First-principles data

alpha-quartz SiO₂ (P3₂21), defect pair of a missing Si atom and P replacing Si, charge 0, spin 1/2, about C1 symmetry by r2SCAN on HSE06 geometries => summed spin population Σρ(O) 0.99 electrons, summed spin population Σρ(P) 0.00 electrons, summed spin population Σρ(Si) 0.01 electrons
gas-phase ion-pair formation e⁻ + Ru(chd)(CO)3 → Ru(CO)3⁻ + chd⁺ + e⁻, chd: 1,3-cyclohexadiene by PBE0-D3(BJ)//ωB97X-D3(BJ) (remark: not checked against measurements) => E_th (thermochemical, 0 K) 8.76 eV
gas-phase reaction Ag(acnac) → Ag + acnac, acnac: 4-methylamino-3-penten-2-onato by a collision-limit estimate on ωB97M-V//PBE0-D3(BJ) (remark: not checked against measurements) => upper limit of log10 k∞ (k∞ in s⁻¹) at 200 °C -7.9, upper limit of log10 k∞ (k∞ in s⁻¹) at 300 °C -3.5, upper limit of log10 k∞ (k∞ in s⁻¹) at 400 °C -0.5
Ta(NH)Cl₄* + H* → Ta(NH)Cl₃* + HCl* on the N-terminated ε-TaN(10-11) surface by harmonic transition-state theory on RPBE//rev-vdW-DF2 (remark: a bond is so stretched that an adsorbate may be little more than its pieces; the barrier may be far too high, as the path may not begin at the reactant's lowest pose; only an estimate, as no saddle converged; a reactant or product has no intact minimum) => log₁₀(k_1/s⁻¹), forward step, per site with θ = 1 for each adsorbed reactant, T = 200 °C -11.6, log₁₀(k_1/s⁻¹), forward step, per site with θ = 1 for each adsorbed reactant, T = 300 °C -7.3, log₁₀(k_1/s⁻¹), forward step, per site with θ = 1 for each adsorbed reactant, T = 400 °C -4.3
cubic diamond (C), K in an interstitial position, with the pure elements as reservoirs by HSE (remark: a lower state may be missing; not converged with the cell's size; not checked against measurements) => defect formation enthalpy with the Fermi energy at midgap 28.07 eV, most stable charge state with the Fermi level at midgap 1 e, E_form at the VBM (q = +1) 25.42 eV, E_form at the VBM (q = 0) 28.12 eV
amorphous InGaZnO₄ (a-InGaZnO₄), O atom (bonded to 2 In, 1 Ga and 1 Zn; 3.86 Å from the defect) at interstitial H (charge -1; as H on metal; nearest metals Zn at 1.6 Å, Zn at 1.7 Å, Ga at 2.5 Å, Ga at 2.8 Å and In at 3.5 Å) by r²SCAN (remark: such values missed their lab check; a learned potential made the glass; usually not the lowest form at this charge; includes a lasting rearrangement of the glass) => C_Q (e²qQ/h) of ¹⁷O 1.49 MHz, quadrupole asymmetry parameter η 0.80
an isolated pair of neutral C and Mg atoms, lowest electronic state found, spin-unrestricted by scalar-relativistic r2SCAN => N↑ − N↓ at 0.07 Å separation 0.00, N↑ − N↓ at 0.1 Å separation 0.00, N↑ − N↓ at 0.125 Å separation 0.00, N↑ − N↓ at 0.15 Å separation 0.00, N↑ − N↓ at 0.2 Å separation 0.00, N↑ − N↓ at 0.25 Å separation 2
amorphous Ga-Zn mixed oxide with a molar Ga-to-Zn ratio of 1:5, O atom (bonded to 4 Zn; 2.81 Å from the defect) at an O vacancy holding two H (charge +2; as one H on metal and a hydroxyl; the missing O was bonded to 4 Zn; nearest metals Zn at 2.1 Å, Zn at 2.2 Å, Zn at 2.3 Å, Zn at 2.8 Å and Zn at 3.7 Å) by HSE06 on r2SCAN geometries (remark: such values missed their lab check; a learned potential made the glass) => C_Q (e²qQ/h) of ¹⁷O 2.72 MHz
reaction Ru(C2H5)Cp(CO)2* → Ru(CH3CH)Cp(CO)2* + H* on Ru(0001) precovered with 10.1 O per nm², 1.59 nm² cell by r2SCAN+rVV10//rev-vdW-DF2 (remark: the same calculation in rev-vdW-DF2 missed its lab check on clean surfaces' barriers; the barrier may be too high, as the path starts above the reactants' lowest state) => activation energy from the adsorbed reactant 1.14 eV, TS energy vs. gas-phase reactant -0.51 eV, ΔE_a,app (covered − clean), with gas-phase reference states 2.55 eV
amorphous HfO₂ surface bearing 6.7 OH groups per nm², reaction O-H* + HfCp(NMe2)3 → O-Hf(NMe2)3* + CpH (HfCp(NMe2)3 = (cyclopentadienyl)tris(dimethylamido)hafnium), 1.19 nm² cell, gas at 10 Pa by transition-state theory on ωB97M-V//r2SCAN+rVV10 (remark: r2SCAN+rVV10 missed its lab check on sticking probabilities; a higher saddle may lie on the way; crowded by its periodic images; includes a rearrangement of the surface; one patch of a glass that a learned potential made; other bonds change too; with estimated vibrations) => log10 of the forward rate constant from the adsorbed state (s⁻¹) at 250 °C -1.7
ZrO₂ (polar orthorhombic Pca2₁) doped with Gd on 6.25% of the cation sublattice and charge-balanced by vacancies on 1.56% of O sites, (001) film at +3% biaxial strain, one quasi-random Zr30Gd2O63 cell by LDA (remark: not checked against measurements) => lattice constant a 5.372 Å, unit-cell dimension along the b axis 5.194 Å, lattice constant c 4.973 Å
gas-phase dissociation ZrCl4(PMe3)⁺ → ZrCl4⁺ + PMe3 by ωB97M-V//ωB97X-D3(BJ) (remark: not checked against measurements) => D(0 K) 3.86 eV